[PBE] orthorhombic NiIrTi2Ge2 (Pmn2_1, #31) (remark: without LO-TO splitting): top optical phonon = 294 cm-1
[PBEsol] InAlNSb (P3m1) (remark: without LO-TO splitting): top optical phonon = 658 cm-1
[PBE] Hf3As2S3 (P-62m) (remark: without LO-TO splitting): top optical phonon = 376 cm-1
[PBE] trigonal magnesium germanium nitride (MgGeN2) (P3m1, #156) (remark: without LO-TO splitting): top optical phonon = 808 cm-1
[PET-OMat-S (machine-learned potential)] orthorhombic Pd2GeSi (Pmn2_1, #31) (remark: without LO-TO splitting): top optical phonon = 348 cm-1
[PET-MAD-S 1.6+D3(BJ) (machine-learned potential)] rhombohedral InSbSe3 (R3m, #160) (remark: without LO-TO splitting): top optical phonon = 214 cm-1
[PET-OMat-S (machine-learned potential)] rhombohedral AgAu4 (R-3m, #166) (remark: without LO-TO splitting): top optical phonon = 147 cm-1
[PET-OMat-S (machine-learned potential)] tetragonal Bi3Sr2K5 (I4/mmm, #139) (remark: without LO-TO splitting): top optical phonon = 121 cm-1
[MACE-MPA-0 (machine-learned potential)] monoclinic IrWO4 (P2_1/c, #14) (remark: without LO-TO splitting): top optical phonon = 580 cm-1
[PBE] tetragonal W2GeSi3 (P4mm, #99) (remark: without LO-TO splitting): top optical phonon = 425 cm-1
[SevenNet-0 (machine-learned potential)] Y2Al2GeSi (Amm2) (remark: without LO-TO splitting): top optical phonon = 277 cm-1
[PET-OMat-S (machine-learned potential)] tetragonal GaCo3Fe2 (P4/mmm, #123) (remark: without LO-TO splitting): top optical phonon = 284 cm-1